Calculated properties

| Crystal | Space group | Method | Position of the strongest Raman peak [cm-1] | Percentage of the total Raman spectral area in the strongest line | Scattering efficiency of the strongest Raman line [×10⁻⁹ per cm per sr] | Raman efficiency summed over all modes [×10⁻⁹ per cm per sr] | Orientationally averaged clamped-ion permittivity |
|---|---|---|---|---|---|---|---|
| cubic BaCaAuBi | F-43m | r2SCAN+rVV10 and r2SCAN | 101 | 95 | 12000 | 12000 | 22.27 |
| monoclinic Ru₂SeS₃ | P2₁ | DFT (r2SCAN) | 328 | 23 | 3300 | 14000 | 14.99 |